{"compound": "monoclinic (P21/c) ZrO2 with Ge on 6.25% of the cation sites", "system": "clamped to the polar phase's (001) plane at +3% biaxial strain, in its own lowest orientation, one quasi-random Zr30Ge2O64 cell", "method": "r2SCAN+rVV10", "effective coordination number of Ge": 5.0, "mean bond length of Ge [Å]": 1.894, "effective coordination number of Zr": 6.4, "mean bond length of Zr [Å]": 2.137, "effective coordination number of O": 3.2, "mean bond length of O [Å]": 2.120}
{"compound": "polar orthorhombic (Pca21) Hf0.5Zr0.5O2 with Ge on 6.25% of the cation sites", "system": "(111) film at +2% biaxial strain, one quasi-random Hf15Zr15Ge2O64 cell", "method": "r2SCAN+rVV10", "effective coordination number of Ge": 5.6, "mean bond length of Ge [Å]": 1.922, "effective coordination number of Hf": 6.3, "mean bond length of Hf [Å]": 2.119, "effective coordination number of Zr": 6.4, "mean bond length of Zr [Å]": 2.141}